Simulation summary

Formula	System	Functional	Highest occupied orbital energy of the initial slab on the absolute vacuum scale [eV]	LUMO level of the slab before the etch step (E_vac = 0) [eV]	Change in outward dipole moment per cell from the initial surface to the transition state [e Å]
α-quartz SiO2(10-10) with 7.6 vicinal silanols per nm²	etch step (*O)2Si(OH)2 + H2O(g) → (*O)Si(OH)3 + *OH (H2O breaking the Si-O back bond; once the site has reacted with 1 H2O), 1.31 nm² cell	r2SCAN+rVV10	-8.52	-2.19	0.38